{"compound": "m-O2Zr", "system": "oxygen vacancy, charge +1, spin 1/2, on the O site with 3 Zr at a mean 2.09 Å, about C1 symmetry, nucleus: O with 4 Zr at 2.13 to 2.31 Å, 6.09 Å from the atom with the most spin", "method": "HSE", "isotropic part of the ¹⁷O hyperfine tensor [MHz]": -12.6, "¹⁷O anisotropic hfi parameter (A∥ − a)/2 [MHz]": -1.34, "nuclear quadrupole coupling constant of ¹⁷O [MHz]": -0.98, "electric field gradient asymmetry parameter": 0.46, "net spin within the atom's Voronoi cell [electrons]": 0.010, "site-projected net spin of s character (PAW sphere) [electrons]": 0.001}
{"compound": "wurtzite AlN with Li on 4.17% of the cation sites and V on 4.17% of the cation sites", "system": "stress-free, one quasi-random Al44Li2V2N48 cell", "method": "GGA-PBEsol", "remark": "the same calculation in r2SCAN+rVV10 missed its lab check", "electronic dielectric constant in the basal plane": 4.98, "ε∞,∥": 5.32}
{"compound": "wurtzite Zn0.67Mg0.33O:Ti with 2.08% cation-site substitution and 2.08% of cation sites vacant for charge compensation", "system": "zero stress, single Zn30Mg16TiO48 SQS, lowest-energy unconstrained switching path found, 48 f.u. reversed", "method": "GGA-PBEsol", "remark": "not checked against measurements", "polarization switching barrier [meV per formula unit]": 34.5}
{"compound": "o-HfO2", "space_group": "#29", "method": "r²SCAN", "phonon ω_max (144-site supercell, no LO/TO splitting) [cm⁻¹]": 786}
{"compound": "perovskite SrTiO3 with 1 Hf for Ti in 4 formula units", "system": "(001) film at 0% biaxial strain, space group P1, pseudocubic axes a ≤ b", "method": "DFT-LDA", "remark": "not checked against measurements; for one orientation of the dopants; its symmetry isn't settled", "lattice constant a [Å]": 3.903, "b-axis lattice constant [Å]": 3.903, "unit cell parameter c [Å]": 3.926, "V per formula unit [Å3]": 59.80, "mean metal–anion–metal bridging angle between octahedra [deg]": 166.1, "largest deviation of α, β or γ from 90° [deg]": 0.2}
{"compound": "gas-phase dissociative electron attachment e⁻ + GaH2Et → GaH2⁻ + C2H5", "method": "B2GP-PLYP-D3(BJ)//ωB97X-D3(BJ)", "remark": "not checked against measurements", "minimum energy thermochemically required for the reaction at 0 K [eV]": 1.91}
{"compound": "beta-N4Si3", "system": "oxygen at the nitrogen position next to carbon at the silicon position, charge 0, spin 1/2, on the N site with 3 Si at a mean 1.73 Å, about Cs symmetry, nucleus: Si with 4 N at 1.72 to 1.77 Å, 2.79 Å from the atom with the most spin, mean of 2 alike", "method": "HSE", "remark": "the isotropic part lacks core polarization", "Si-29 contact hyperfine constant [MHz]": -3.79, "b(²⁹Si) (A∥ = a + 2b) [MHz]": -1.25}
{"compound": "gas-phase dissociative ionization e⁻ + (CH2SiH3)2 → CH2SiH3⁺ (rearranged) + CH2SiH3 + 2 e⁻", "system": "parent molecule: 1,4-disilabutane", "method": "PBE0-D3(BJ)//ωB97X-D3(BJ)", "remark": "not checked against measurements", "minimum energy thermochemically required for the reaction at 0 K [eV]": 10.44}
{"compound": "diamond cubic Si", "space_group": "#227", "system": "nitrogen on a lattice site, 1×10²⁰ cm⁻³ of defects in the +1 charge state, neglecting phonon-carrier scattering", "method": "HSE06 (partly with r2SCAN force constants) + T-matrix and Boltzmann transport", "remark": "the same calculation in r2SCAN missed its lab check on dopants that give free carriers", "lattice thermal conductivity reduction at room temperature [%]": 26, "additional thermal resistivity at room temperature [m K/kW]": 2.0}
{"compound": "elementary step CH3OH* → CH3O* + H* on Si-terminated MoSi2(10-11) (hexagonal phase)", "method": "optB88-vdW//rev-vdW-DF2", "remark": "the same calculation in rev-vdW-DF2 missed its lab check", "activation energy (Ea) relative to the adsorbed reactant state [eV]": 0.38, "transition-state energy relative to the gas-phase reactant [eV]": -0.26}
{"compound": "gas-phase reaction AlF3(AsH3) → AlF3 + AsH3", "method": "a collision-limit estimate on CCSD(T)//PBE0-D3(BJ)", "remark": "not checked against measurements", "log10 of an upper bound on the high-pressure rate constant in s⁻¹ at 200 °C": 9.8, "log10 of an upper bound on the high-pressure rate constant in s⁻¹ at 300 °C": 11.0, "log10 of an upper bound on the high-pressure rate constant in s⁻¹ at 400 °C": 11.8}
{"compound": "amorphous In-Ga-Zn oxide (In:Ga:Zn = 10:1:1)", "system": "In atom (bonded to 6 O and 1 H; to 6 O without the defect; 2.11 Å from the defect) at interstitial H (charge -1; as H on metal; nearest metals Zn at 1.8 Å, In at 2.0 Å, In at 2.1 Å, Zn at 3.2 Å and In at 3.3 Å)", "method": "r²SCAN", "remark": "such values missed their lab check, which had only other elements; a learned potential made the glass; usually not the lowest form at this charge", "¹¹⁵In NMR quadrupolar coupling parameter C_Q [MHz]": -240, "quadrupolar asymmetry parameter ηQ": 0.70}
{"compound": "CHOH on EtCp-precovered Ru(0001) (1.3 EtCp/nm²)", "system": "supercell area of 1.59 nm²", "method": "RPBE//rev-vdW-DF2", "remark": "the same calculation in rev-vdW-DF2 missed its lab check on clean surfaces; an adsorbed state may be short-lived; the clean surface's cell may differ in width", "ΔE_ads relative to the clean surface (positive = weaker adsorption) [eV]": 0.16}
{"compound": "fluorinated α-Al2O3(0001), with 15.3 F per nm²", "system": "ligand transfer F* + SiCl4 → Cl* + SiFCl3, which hands Cl to a top Al atom (originally bonded to 3 O and 3 F), 1.37 nm² cell", "method": "transition-state theory on ωB97M-V//r2SCAN+rVV10", "remark": "r2SCAN+rVV10 missed its lab check on barriers; a higher saddle may lie on the way; a surface atom is also pulled from its site", "log10 r (r in s⁻¹ per free site) from the gas phase at 1 Torr, 150 °C": -32.4, "log10 r (r in s⁻¹ per free site) from the gas phase at 1 Torr, 250 °C": -25.9, "log10 r (r in s⁻¹ per free site) from the gas phase at 1 Torr, 350 °C": -21.4, "log10(k/s⁻¹) from the adsorbed state at 150 °C": -25.1, "log10(k/s⁻¹) from the adsorbed state at 250 °C": -17.9, "log10(k/s⁻¹) from the adsorbed state at 350 °C": -13.0}
{"compound": "molecular O2 interstitial defect in amorphous InZnO (In/Zn = 1/2)", "system": "at a site beside a void where it rests at charge 0 as a triplet O2 molecule, with O bonded to Zn at 2.17 Å, Zn at 2.43 Å, and O bonded to no metal", "method": "HISS", "remark": "a learned potential made the glass; not checked against measurements, and a related check on crystals missed; one site in one model", "(0/2-) defect level below the bottom of the conduction band [eV]": 1.02, "(0/-) defect level below the bottom of the conduction band [eV]": 1.50, "(-/2-) defect level below the bottom of the conduction band [eV]": 0.54}
{"compound": "Rb5Cd2Tl11", "space_group": "Amm2", "system": "r2SCAN structure, axes a < c < b", "method": "HSE", "remark": "it may really have a gap in this method", "a-axis ρ₀λ figure of merit in the constant-mean-free-path approximation [×10⁻¹⁶ Ω m²]": 23.1, "resistivity–mean free path product for transport along b, constant-λ approximation [×10⁻¹⁶ Ω m²]": 262, "ρ₀λ product along c (constant mean free path approximation) [×10⁻¹⁶ Ω m²]": 525, "constant-mean-free-path ρλ (harmonic mean over the three principal axes) [×10⁻¹⁶ Ω m²]": 61.2}
{"compound": "hydrogen interstitial in melt-quenched amorphous InGaZnO4 (270 K/ps)", "system": "168-atom model no. 7, EF = E_CBM, chemical potential from ½H2", "method": "HSE", "remark": "a learned potential made the glass; not checked against measurements", "E_f at the most stable site (q = +1) [eV]": -1.07, "minimum E_form over sites (q = -1, non-hydride structures omitted at q = -1) [eV]": 0.66}
{"compound": "bixbyite In2O3", "system": "chlorine interstitial, using elemental reference phases for the atomic chemical potentials", "method": "HSE", "remark": "a lower state may be missing; not checked against measurements", "midgap formation energy [eV]": 3.44, "favored charge state for the Fermi level at the gap center [e]": 1, "defect formation energy at the valence band maximum (q = +3) [eV]": 0.94, "defect formation energy at the valence band maximum (q = +1) [eV]": 2.13, "defect formation energy at the valence band maximum (q = -1) [eV]": 5.63}
{"compound": "amorphous indium gallium zinc oxide with an atomic ratio of In:Ga:Zn = 1:1:2", "system": "O atom (neighbours Ga at 1.91 Å (which has 3 O), Zn at 2.11 Å (4 O), In at 2.12 Å (5 O), In at 2.31 Å (6 O); 2.36 Å from the defect) at an O vacancy (charge 0; the missing O was bonded to 1 In, 1 Ga and 1 Zn; nearest metals Ga at 1.4 Å, In at 1.8 Å, Zn at 2.4 Å, Zn at 3.2 Å and Zn at 3.3 Å)", "method": "r²SCAN", "remark": "such values missed their lab check; a learned potential made the glass; the sign means little, as η is near 1", "¹⁷O QCC (C_Q) [MHz]": 3.24, "quadrupolar asymmetry parameter ηQ": 0.95}
{"compound": "rhombohedral Mo3Te4", "space_group": "#148", "system": "geometry optimized at the r²SCAN level", "method": "HSE", "remark": "its Fermi surface is small, so slight doping could change this greatly; this method found a gap on its coarse mesh, which may be false", "a-axis ρ₀λ figure of merit in the constant-mean-free-path approximation [×10⁻¹⁶ Ω m²]": 136, "ρ₀λ product along c (constant mean free path approximation) [×10⁻¹⁶ Ω m²]": 261, "constant-mean-free-path ρλ (harmonic mean over the three principal axes) [×10⁻¹⁶ Ω m²]": 162}
{"compound": "orthorhombic PdSi", "space_group": "#62", "system": "0.2 atomic percent excess palladium", "method": "PBEsol + transition-state theory with r2SCAN vibrations", "remark": "the same calculation in r2SCAN missed its lab check on diffusion in compounds; a lower path may exist", "Ea(Si, ∥ c, 300 °C) for net transport, non-tracer [eV]": 1.40, "lg D of Si parallel to c at 100 °C, mass-transport diffusivity rather than tracer diffusivity, D in cm² s⁻¹": -21.8, "lg D of Si parallel to c at 300 °C, mass-transport diffusivity rather than tracer diffusivity, D in cm² s⁻¹": -15.2, "lg D of Si parallel to c at 400 °C, mass-transport diffusivity rather than tracer diffusivity, D in cm² s⁻¹": -13.4}
{"compound": "clean Mo(110) surface", "system": "reaction SiMe3(OMe) → C4H11OSi* + H* (by C-H scission; SiMe3(OMe) = methoxytrimethylsilane), surface cell area 1.12 nm²", "method": "r2SCAN+rVV10", "remark": "not checked against measurements", "E(adsorbed products) − E(separated reactants) [eV]": -2.06}
{"compound": "Cu(110) surface carrying 16.7 adsorbed chlorine atoms per nm², with no termination before adsorption", "system": "0.72 nm² supercell", "method": "r2SCAN+rVV10", "remark": "a rebuilt layer, which a real surface needn't reach; from a provisional projection", "⟨ICOHP⟩ of intact Cu–Cu back bonds prior to surface modification (lifted surface Cu bearing 3 added Cl) [eV]": -0.94, "ICOHP averaged over the remaining back bonds to Cu after the modification step, for a lifted surface Cu bonded to 3 of the added Cl atoms [eV]": -0.50}
{"compound": "Ti(CH3CH(CH3)O) adsorbed on Si-terminated C54-TiSi2(111)", "method": "rev-vdW-DF2", "remark": "this method missed its lab check", "formation energy w.r.t. Ti(s) + CH4(g) + H2O(g) + H2(g) [eV]": -0.19}